First-principles data

We ran r²SCAN+rVV10 on herzenbergite (tin monosulfide) and found that its calculated energy band gap is 1.0 eV. As measured, SnS (Pnma) has a band gap of 1.1 eV (orthorhombic, approximate).
When a (0 1 0) slab of orthorhombic CdZn2O3 in Imm2, orthorhombic (5.1 Å film) is calculated with SevenNet-0 (machine-learned potential), the E_surf is 0.8 J/m2.
When monoclinic Ta4Nb2CN2 in C2, monoclinic is calculated with PET-OMat-S (machine-learned potential), the E_form is -0.8 eV/atom.
We ran GGA-PBE on a (1 1 0) slab of chalcopyrite copper indium sulfide (5.9 Å film) and found that its conduction band minimum below the vacuum level is 4.3 eV. In experiments on CuInS2 (chalcopyrite, I-42d), the electron affinity is 4.04 eV.
When antiperovskite Ti3InC is calculated with GGA-PBEsol, the DOS within ~0.4 eV of E_F is 0.712 states/eV per atom.
We ran GGA-PBEsol on hexagonal Sc2OSSe in P63mc, hexagonal and found that its elastic stiffness c13 is 43.02 GPa, its elastic stiffness c33 is 167.3 GPa and its elastic stiffness c44 is 34.55 GPa.
When a (110)-cut slab of MgZnO2 (about 8 Å thick ({100} on the underlying cubic axes), with Sn for the outermost Zn) is calculated with HSE06@PBE, the calculated min. direct gap is 3.770 eV.
When the (001) surface of Fe2CoO3 in I4/mmm (19.0 Å film) is calculated with GGA-PBE, the work function φ is 3.7 eV.
When a (1 1 0) slab of villiaumite (sodium fluoride) (11.3 Å film) is calculated with WC, the calculated energy band gap is 5.1 eV. In experiments on bulk NaF (Fm-3m), the band gap is 11.5 eV.
When a two-dimensional structure of tetragonal lithium hydroxide (LiOH) in P4/nmm, tetragonal (2 layers) is calculated with PBEsol+D3(BJ), the conduction band minimum below the vacuum level is 1.0 eV.
We ran r2SCAN meta-GGA on ThSi2-type barium digermanide and found that its DOS within ~0.2 eV of E_F is 0.360 states/eV per atom.
We ran PET-OMat-S (machine-learned potential) on SnSiC2 in I-42d and found that its E_form is 0.3 eV/atom.
When a (1 0 0) slab of orthorhombic InGaSb2 in Pmn21, orthorhombic (8.9 Å film) is calculated with PET-OMat-S (machine-learned potential), the E_surf is 0.3 J/m2.
We ran HSE06 hybrid DFT on a (11-20) slab of rhombohedral CsCrS2 in R-3m, rhombohedral (7.3 Å film) and found that its ionization energy is 3.8 eV.
When In2SeS in Pmn21 is calculated with PET-OMat-S+D3(BJ) (machine-learned potential) (remark: doubtful: it relaxed to a cell whose proportions differ from the given one's by over 8%), the average volume per atom is 24 A^3/atom.
When trigonal Sn5GeC6 in P31m, trigonal is calculated with HSE06@PBE, the calculated energy band gap is 2.1 eV.